Zr–Ni metallic glass (78 at.% Zr and 22 at.% Ni) by DFT-r2SCAN (remark: a learned potential made the glass; this method failed its lab check) -> total thermal conductivity κ at room temperature 5.29 W m-1 K-1, electron thermal conductivity at room temperature 4.67 W m-1 K-1, κ_lat at room temperature 0.62 W m-1 K-1
Ni–Cu–Si metallic glass (63 at.% Ni, 9 at.% Cu and 28 at.% Si) by DFT-r2SCAN (remark: a learned potential made the glass; some cells are partly ordered; this method failed its lab check) -> total thermal conductivity κ at room temperature 7.16 W m-1 K-1, electron thermal conductivity at room temperature 6.33 W m-1 K-1, κ_lat at room temperature 0.83 W m-1 K-1
Zr–W–Al metallic glass (67 at.% Zr, 28 at.% W and 5 at.% Al) by DFT-r2SCAN (remark: a learned potential made the glass; some cells are partly ordered; this method failed its lab check) -> total thermal conductivity κ at room temperature 5.57 W m-1 K-1, electron thermal conductivity at room temperature 5.03 W m-1 K-1, κ_lat at room temperature 0.54 W m-1 K-1
Mo–Ta–Ti metallic glass (52 at.% Mo, 26 at.% Ta and 22 at.% Ti) by DFT-r2SCAN (remark: a learned potential made the glass; some cells are partly ordered; this method failed its lab check) -> total thermal conductivity κ at room temperature 6.37 W m-1 K-1, electron thermal conductivity at room temperature 5.78 W m-1 K-1, κ_lat at room temperature 0.59 W m-1 K-1
Zr–Ni–Mo metallic glass (72 at.% Zr, 22 at.% Ni and 6 at.% Mo) by DFT-r2SCAN (remark: a learned potential made the glass; this method failed its lab check) -> total thermal conductivity κ at room temperature 5.44 W m-1 K-1, electron thermal conductivity at room temperature 4.84 W m-1 K-1, κ_lat at room temperature 0.60 W m-1 K-1
titanium-aluminum metallic glass (75 at.% Ti and 25 at.% Al) by DFT-r2SCAN (remark: a learned potential made the glass; some cells are partly ordered; this method failed its lab check) -> total thermal conductivity κ at room temperature 4.33 W m-1 K-1, electron thermal conductivity at room temperature 3.49 W m-1 K-1, κ_lat at room temperature 0.84 W m-1 K-1
a-Zr–Si–B–P (51 at.% Zr, 15 at.% Si, 20 at.% B and 14 at.% P) by DFT-r2SCAN (remark: a learned potential made the glass; this method failed its lab check) -> total thermal conductivity κ at room temperature 3.74 W m-1 K-1, electron thermal conductivity at room temperature 3.25 W m-1 K-1, κ_lat at room temperature 0.49 W m-1 K-1
W–Ni metallic glass (73 at.% W and 27 at.% Ni) by DFT-r2SCAN (remark: a learned potential made the glass; some cells are partly ordered; this method failed its lab check) -> total thermal conductivity κ at room temperature 5.97 W m-1 K-1, electron thermal conductivity at room temperature 5.39 W m-1 K-1, κ_lat at room temperature 0.57 W m-1 K-1
W–Zr metallic glass (71 at.% W and 29 at.% Zr) by DFT-r2SCAN (remark: a learned potential made the glass; some cells are partly ordered; this method failed its lab check) -> total thermal conductivity κ at room temperature 5.58 W m-1 K-1, electron thermal conductivity at room temperature 5.04 W m-1 K-1, κ_lat at room temperature 0.55 W m-1 K-1
titanium-calcium metallic glass (60 at.% Ti and 40 at.% Ca) by DFT-r2SCAN (remark: a learned potential made the glass; the alloy has partly unmixed; this method failed its lab check) -> total thermal conductivity κ at room temperature 4.16 W m-1 K-1, electron thermal conductivity at room temperature 3.68 W m-1 K-1, κ_lat at room temperature 0.48 W m-1 K-1
amorphous Ni51Ta49 by DFT-r2SCAN (remark: a learned potential made the glass; this method failed its lab check) -> total thermal conductivity κ at room temperature 5.19 W m-1 K-1, electron thermal conductivity at room temperature 4.67 W m-1 K-1, κ_lat at room temperature 0.53 W m-1 K-1
Zr–Pt–P metallic glass (50 at.% Zr, 35 at.% Pt and 15 at.% P) by DFT-r2SCAN (remark: a learned potential made the glass; this method failed its lab check) -> total thermal conductivity κ at room temperature 3.72 W m-1 K-1, electron thermal conductivity at room temperature 3.34 W m-1 K-1, κ_lat at room temperature 0.39 W m-1 K-1
Zr–Pt–Si–P metallic glass (68 at.% Zr, 5 at.% Pt, 8 at.% Si and 19 at.% P) by DFT-r2SCAN (remark: a learned potential made the glass; this method failed its lab check) -> total thermal conductivity κ at room temperature 4.17 W m-1 K-1, electron thermal conductivity at room temperature 3.69 W m-1 K-1, κ_lat at room temperature 0.48 W m-1 K-1
amorphous Zr77Ti16B7 by DFT-r2SCAN (remark: a learned potential made the glass; some cells are partly ordered; this method failed its lab check) -> total thermal conductivity κ at room temperature 5.27 W m-1 K-1, electron thermal conductivity at room temperature 4.69 W m-1 K-1, κ_lat at room temperature 0.59 W m-1 K-1
a-Ta–N (66 at.% Ta and 34 at.% N) by DFT-r2SCAN (remark: a learned potential made the glass; some cells are partly ordered; this method failed its lab check) -> total thermal conductivity κ at room temperature 3.53 W m-1 K-1, electron thermal conductivity at room temperature 3.03 W m-1 K-1, κ_lat at room temperature 0.51 W m-1 K-1
W–Ni–Si–P metallic glass (40 at.% W, 25 at.% Ni, 10 at.% Si and 25 at.% P) by DFT-r2SCAN (remark: a learned potential made the glass; this method failed its lab check) -> total thermal conductivity κ at room temperature 3.78 W m-1 K-1, electron thermal conductivity at room temperature 3.32 W m-1 K-1, κ_lat at room temperature 0.47 W m-1 K-1
Zr–Ir–Si–P metallic glass (56 at.% Zr, 14 at.% Ir, 5 at.% Si and 25 at.% P) by DFT-r2SCAN (remark: a learned potential made the glass; this method failed its lab check) -> total thermal conductivity κ at room temperature 3.63 W m-1 K-1, electron thermal conductivity at room temperature 3.21 W m-1 K-1, κ_lat at room temperature 0.43 W m-1 K-1
Nb–Ge metallic glass (78 at.% Nb and 22 at.% Ge) by DFT-r2SCAN (remark: a learned potential made the glass; this method failed its lab check) -> total thermal conductivity κ at room temperature 5.44 W m-1 K-1, electron thermal conductivity at room temperature 4.75 W m-1 K-1, κ_lat at room temperature 0.69 W m-1 K-1
Ti–Zr–Si–B metallic glass (37 at.% Ti, 27 at.% Zr, 16 at.% Si and 20 at.% B) by DFT-r2SCAN (remark: a learned potential made the glass; this method failed its lab check) -> total thermal conductivity κ at room temperature 4.01 W m-1 K-1, electron thermal conductivity at room temperature 3.42 W m-1 K-1, κ_lat at room temperature 0.59 W m-1 K-1
calcium-lanthanum metallic glass (70 at.% Ca and 30 at.% La) by DFT-r2SCAN (remark: a learned potential made the glass; some cells are partly ordered; this method failed its lab check) -> total thermal conductivity κ at room temperature 4.73 W m-1 K-1, electron thermal conductivity at room temperature 4.46 W m-1 K-1, κ_lat at room temperature 0.27 W m-1 K-1
Ni–W–B metallic glass (50 at.% Ni, 17 at.% W and 33 at.% B) by DFT-r2SCAN (remark: a learned potential made the glass; this method failed its lab check) -> total thermal conductivity κ at room temperature 4.97 W m-1 K-1, electron thermal conductivity at room temperature 4.34 W m-1 K-1, κ_lat at room temperature 0.63 W m-1 K-1
Cu–Y metallic glass (57 at.% Cu and 43 at.% Y) by DFT-r2SCAN (remark: a learned potential made the glass; this method failed its lab check) -> total thermal conductivity κ at room temperature 5.08 W m-1 K-1, electron thermal conductivity at room temperature 4.61 W m-1 K-1, κ_lat at room temperature 0.47 W m-1 K-1
Zr–Ni metallic glass (54 at.% Zr and 46 at.% Ni) by DFT-r2SCAN (remark: a learned potential made the glass; this method failed its lab check) -> total thermal conductivity κ at room temperature 4.96 W m-1 K-1, electron thermal conductivity at room temperature 4.32 W m-1 K-1, κ_lat at room temperature 0.64 W m-1 K-1
W–Al–Ni metallic glass (65 at.% W, 19 at.% Al and 16 at.% Ni) by DFT-r2SCAN (remark: a learned potential made the glass; some cells are partly ordered; this method failed its lab check) -> total thermal conductivity κ at room temperature 5.03 W m-1 K-1, electron thermal conductivity at room temperature 4.53 W m-1 K-1, κ_lat at room temperature 0.50 W m-1 K-1